Within binary-encounter-Bethe (BEB) theory on G0W0 levels//ωB97X-D3(BJ), gaseous Ga(iPr)2 (name: diisopropylgallium) (remark: not checked against measurements) is found to have a total electron-impact ionization cross section at 8 eV of 0.223 Å², a total electron-impact ionization cross section at 10 eV of 0.816 Å², a total electron-impact ionization cross section at 12 eV of 1.49 Å², a total electron-impact ionization cross section at 15 eV of 3.86 Å², a total electron-impact ionization cross section at 20 eV of 8.88 Å² and a total electron-impact ionization cross section at 30 eV of 15.8 Å². Within RPBE ΔSCF on r²SCAN+rVV10 geometries, a C atom (in CH3; bonded to 3 H, and to 3 Co of the surface) of reacted AlHMe2 (split into CH3Al (on Co), H (on Co) and CH3 (on Co)) on clean Co(0001) (adsorbate coverage of 1.19 per nm²) (remark: its lab check passed, but had no case like this; other products may be lower) is found to have a core-level C 1s binding energy (from the Fermi level, calibrated to one measured line) of 283.89 eV. An O_i-Zr_Hf pair in monoclinic HfO2 (P2_1/c) (charge -1, spin 1/2, about C1 symmetry, nucleus: O with 2 Hf at 2.04 to 2.14 Å and 1 Zr at 2.06 Å, 2.52 Å from the atom with the most spin) was studied in HSE06 (remark: this charge is never the stable one), where its isotropic ¹⁷O hyperfine coupling a equals -7.73 MHz, its axial ¹⁷O hyperfine coupling b (A∥ = a + 2b) equals -5.61 MHz, its quadrupole coupling eQVzz/h of ¹⁷O equals 1.02 MHz, its field-gradient asymmetry η equals 0.70, its net spin on the atom (in its Voronoi cell) equals 0.030 electrons and its net s spin on the atom (in its PAW sphere) equals 0.001 electrons. C on Si's site next to Cl on C's site in 4H-SiC (P63mc) (on the hexagonal site of C and the quasi-cubic site of Si, net spin 0 μB at charge +1 and 1 μB at charge 0) was studied in r2SCAN (remark: depends on the cell's size; such values missed their lab check), where its relaxation energy (charge +1, from the geometry of charge 0) equals 0.72 eV, its Huang Rhys factor (charge +1, from the geometry of charge 0) equals 13, its effective phonon energy (charge +1, along the +1/0 configuration coordinate) equals 51 meV, its effective phonon energy (charge 0, along the +1/0 configuration coordinate) equals 46 meV and its emission width at 0 K (hole capture at charge 0) equals 0.46 eV. Within r²SCAN+rVV10, a shorted MIM capacitor with a wurtzite ZnO(0001) dielectric and Ag(111) electrodes (8 cation layers thick, fcc Ag strained to match the film, abrupt interfaces, single domain) (remark: the same calculation in HSE06 missed its lab check; sensitive to the k-mesh; a band edge is near the Fermi level in r2SCAN+rVV10, so carriers may spill into the film) is found to have an electron barrier (interface that the polarization points away from) of -0.01 eV, an electron barrier (interface that the polarization points toward) of -0.36 eV, a hole barrier (interface that the polarization points away from) of 1.20 eV and a hole barrier (interface that the polarization points toward) of 1.55 eV. Within HSE06, a S_Ge-B_Ge pair in diamond-cubic Ge (Fd-3m) (at the measured lattice, charge 0, spin 1/2, about Cs symmetry, nucleus: B with 1 S at 2.01 Å and 3 Ge at 2.13 to 2.18 Å, part of the defect, 4.16 Å from the atom with the most spin) (remark: in a test radical the isotropic part was over 25% off the all-electron value) is found to have a principal ¹¹B hyperfine value (smallest in size) of 0.85 MHz, a principal ¹¹B hyperfine value (middle in size) of -2.14 MHz, a principal ¹¹B hyperfine value (largest in size) of -2.32 MHz and a core-polarization part of the isotropic ¹¹B hyperfine coupling of -0.79 MHz. A N_O-Hf_Y pair in cubic Y2O3 (charge +1, spin 1/2, on the Y site with 6 O at a mean 2.28 Å, about C1 symmetry, nucleus: O with 1 Hf at 2.11 Å and 3 Y at 2.36 to 2.38 Å, 2.77 Å from the atom with the most spin) was studied in PBEsol on HSE06 geometries, where its isotropic ¹⁷O hyperfine coupling a equals -16.4 MHz, its axial ¹⁷O hyperfine coupling b (A∥ = a + 2b) equals -11.4 MHz, its quadrupole coupling eQVzz/h of ¹⁷O equals 1.07 MHz and its net spin on the atom (in its Voronoi cell) equals 0.072 electrons. One impact of a neutral 75 eV Ar atom on chlorine-terminated silicon (100) in the 2×1 reconstruction (one Cl at each end of every dimer) (incident along the surface normal, aim point 0.1 Å from the topmost Si, trajectory 0.75 Å from Cl (1.9 Å above the top) and 0.10 Å from a top Si, T = 0 K) was studied in r²SCAN molecular dynamics (remark: one trajectory, not a mean), where its kinetic energy of the atoms that stay (at the run's end, after 527 fs) equals 12.44 eV, its gain in potential energy (at the run's end, after 527 fs) equals 25.68 eV and its energy carried off by the damping that stands for the surrounding solid (at the run's end, after 527 fs) equals 34.07 eV. GaSb (F-43m) (under uniaxial tension along [110], all other stress components relaxed) was studied in r2SCAN (remark: this method missed its lab check), where its ideal tensile strength (first peak of the true stress) equals 9.41 GPa and its ratio of the ideal strength to the Young's modulus equals 0.106. The band of the torsion of CH3 bonded to C (mixed with the skeletal bend at N bonded to two C and Hf; 2 modes per cell) at the reacting site after the step O-H* + Hf(NEt2)4 → O-Hf(NEt2)3* + HNEt2 on hydroxylated (101) face of α-cristobalite SiO2 with 4.9 OH nm⁻² present as single silanols (1.6 nm² supercell) was studied in PBEsol (remark: not checked against measurements; the product may have lower forms; less sure, as it couples to atoms that were held), where its infrared intensity (per cell, field normal to the surface) equals 0.3 km/mol. a single platinum adatom on molybdenum (110) subjected to 1.5% in-plane biaxial compression was studied in r²SCAN+rVV10, where its distance to the nearest Mo atom (at its lowest site) equals 2.51 Å, its height above the clean surface's outermost atom (at its lowest site) equals 1.92 Å, its Bader charge (at its lowest site) equals -0.79 e and its magnitude of its Hirshfeld spin moment (at its lowest site) equals 0.00 μB. Within ωB97X-D3(BJ), gaseous Cu(dmae)2⁺ (singlet, cation of: bis(2-dimethylaminoethoxo)copper) is found to have a zero-point energy of 8.058 eV. The reaction P=O + HCl → P(Cl)-OH of one molecule with one P=O bond in phosphosilicate glass with one P to eight Si (modelled as Si32P4O74) (at one 1.45 Å bond picked as typical, with the attacked P bonded to O at 1.45, O at 1.55, O at 1.55 and O at 1.59 Å, and the double bond's O to 1 P, with the molecule beside it, before it reacts) was studied in r²SCAN+rVV10 (remark: the glass is a bond-switching model), where its Bader charge of the attacked P equals 3.79 e, its Bader charge of the double bond's O equals -1.47 e, its Bader charge of the molecule's Cl equals -0.50 e and its Bader charge of the transferred H equals 0.46 e. Within HSE06-D3(BJ)//r²SCAN+rVV10, the etch step *Ga + *NH2 + HF(g) + NH3(g) → *Ga-F + NH3(g) + NH3(g) (HF turning NH2 into NH3, with NH3 as the proton's relay) on GaN(0001) with three NH2 and one NH3 per four top-layer Ga atoms, one on each (surface unit cell of 1.05 nm²) (remark: not checked against measurements; the polar slab has an unscreened field) is found to have a co-adsorption energy of both molecules before reaction (negative if bound) of -1.05 eV, a reaction energy (from the separated reactants to the separated products) of -1.15 eV, a reaction energy (from the separated reactants to the separated products, at the best site found) of -1.15 eV and a reaction energy (from the separated reactants to the adsorbed products, before desorption) of -0.34 eV. The recoil ejection of O from the surface of pristine Al(100) after an uptake of 3.1 O atoms nm⁻² (outermost surface O, 3-fold coordinated to Al, kicked straight out along the normal, lateral cell area 1.27 nm², 0 K) was studied in RPBE on r²SCAN geometries (remark: the same calculation in r2SCAN missed its lab check on differences between elements' cohesive energies), where its frozen-atom removal energy (to take neutral O far away with every atom frozen) equals 7.33 eV. F on O's site next to Sc on Hf's site in HfZrO4 (Pc) (polar orthorhombic phase, Hf and Zr in alternate (001) planes, charge -2, on the O site with 2 Zr at 2.04 to 2.16 Å and 1 Hf at 2.13 Å, atom: F with 2 Zr at 2.20 to 2.25 Å, 1 Sc at 2.27 Å and 6 O at 2.53 to 2.83 Å, part of the defect) was studied in r²SCAN ΔSCF (remark: such values missed their lab check, which had only other elements), where its core-level F 1s binding-energy shift (relative to F on O's site at charge +1) equals -0.96 eV, its initial-state part of the F 1s shift (relative to F on O's site at charge +1) equals -0.87 eV and its final-state (screening) part of the F 1s shift (relative to F on O's site at charge +1) equals -0.09 eV.